Calculated properties

Within LDA, tetragonal ordered Si0.5Ge0.25Sn0.25 in #115 (biaxially strained by +1.2% in the (001) plane) (remark: without LO-TO splitting) is found to have a top optical phonon of 372 cm⁻¹. Within PBE, TaAl in P-6m2 is found to have a density of states within about 0.2 eV of the Fermi level of 0.481 states/eV per atom. cubic TaCo2 in #227 was studied in r²SCAN, where its net moment equals 1.01 μB per atom. rhombohedral ordered ZnS0.5Se0.5 in #160 was studied in optB86b-vdW+U, where its mean electron mass equals 0.16 electron masses. Pb2GeSe3 in P-3m1 (+0.5% biaxial strain in the (10-10) plane) was studied in PBEsol, where its energy relative to the unstrained cell equals 0.350 meV/atom and its mean in-plane stress, positive in tension equals 0.482 GPa. hexagonal LaH2F in #191 (+2% [11-20] uniaxial strain, lateral dimensions fixed) was studied in PBE, where its calculated band gap equals 2.24 eV. Within MACE-MPA-0 (machine-learned potential), tetragonal HfNiSi2 in #123 is found to have a shear modulus (Hill average) of 56.81 GPa, a Young's modulus (Hill average) of 153.8 GPa, an elastic constant C11 of 206.6 GPa, an elastic constant C12 of 154.9 GPa, an elastic constant C13 of 145.0 GPa and an elastic constant C33 of 282.6 GPa. CsCl-type lithium auride was studied in WC (remark: doubtful), where its mean Fermi velocity equals 9.082 10⁵ m/s. Within r2SCAN+rVV10, VSTe in P3m1 (on the lattice of HfSTe) is found to have a net moment of 0.41 μB per atom. orthorhombic ordered Ge0.25Sn0.75O2 in #47 was studied in PBE, where its mean electron mass equals 0.17 electron masses. PtPdTe2Se2 in Pm (-1.2% uniaxial strain along [010]) was studied in PBE, where its density of states within about 0.2 eV of the Fermi level equals 0.424 states/eV per atom. tetragonal ordered Sr0.5Ca0.5ZrO3 in #123 (cell parameters taken from SrCaTi2O6) was studied in PBE, where its mean distance to the nearest neighbour equals 2.113 Å and its mean distance from the Zr site to its 6 nearest neighbours equals 1.958 Å. Within r²SCAN, a two-dimensional structure of ordered W0.5Mo0.5S1.25Se0.75 (uniaxial strain of +2.4% in the sheet plane, transverse to the shortest primitive vector) is found to have a transverse strain in the plane of -0.516 %. orthorhombic ZrSi2O6 in #21 was studied in PBE (remark: doubtful), where its hole mass (harmonic mean over directions) equals 2.026 m_e. Within LDA, β′-AuZn is found to have a density of states within about 0.4 eV of the Fermi level of 0.240 states/eV per atom. LiNi6P4 in P-6m2 was studied in SevenNet-0 (machine-learned potential), where its volume equals 11.8 Å³ per atom.